{"formula": "monoclinic HfO2", "case": "Sr substitutional on Hf adjacent to the Cu interstitial (Sr_Hf–Cu_i), charge +2, spin 1/2, about C1 symmetry, nucleus: Hf with 7 O at 2.01 to 2.45 Å, 2.04 Å from the atom with the most spin", "xc": "r2SCAN on HSE06 geometries", "remark": "the isotropic part lacks core polarization", "¹⁷⁷Hf Fermi contact hyperfine interaction [MHz]": -20.6, "axial part (A∥ − A_iso)/2 of the ¹⁷⁷Hf hyperfine tensor [MHz]": -0.87}
{"formula": "HfZrO4", "sg": "Pc", "case": "W on Hf's site next to a vacancy of O, polar orthorhombic phase, Hf and Zr in alternate (001) planes, charge 0, spin 1, on the O site with 2 Hf and 2 Zr at a mean 2.19 Å, about C1 symmetry, nucleus: Hf with 7 O at 2.05 to 2.25 Å, 3.49 Å from the atom with the most spin", "xc": "r2SCAN on HSE06 geometries", "remark": "hardly checked against measurements for such a metal; the isotropic part lacks core polarization", "¹⁷⁷Hf Fermi contact hyperfine interaction [MHz]": 7.18, "axial part (A∥ − A_iso)/2 of the ¹⁷⁷Hf hyperfine tensor [MHz]": 0.39}